DFT results

tetragonal Sc5Sb4Te (space group I4/m) / PBEsol + SOC / phonon cutoff energy: 29 meV
rhombohedral Zr2Al4C5 (space group R-3m) / DFT (r2SCAN) / phonon cutoff energy: 100 meV
tetragonal ZrGa (space group I41/amd) / DFT (r2SCAN) / phonon cutoff energy: 32 meV
cubic ZnTe, electrons in the conduction band / PBEsol on HSE06 bands + SOC / phonon cutoff energy: 26 meV
Hf3N (space group P6322) / PBEsol + SOC / phonon cutoff energy: 68 meV
CaMg2Au (space group Cmcm) / PBEsol + SOC / phonon cutoff energy: 32 meV
orthorhombic SrPdIn (space group Pnma) / DFT (r2SCAN) / phonon cutoff energy: 19 meV
L12 ScAl3 / DFT (r2SCAN) / phonon cutoff energy: 44 meV
tetragonal SmPdSb2 (space group P4/nmm) / DFT (r2SCAN) / phonon cutoff energy: 21 meV
tetragonal Ta2Ge (space group I4/mcm) / DFT (r2SCAN) / phonon cutoff energy: 37 meV
orthorhombic BaSrCuGeSi2 (space group Fmmm) / DFT (r2SCAN) / phonon cutoff energy: 48 meV
epsilon-HfH2 (space group I4/mmm) / PBEsol + SOC / phonon cutoff energy: 170 meV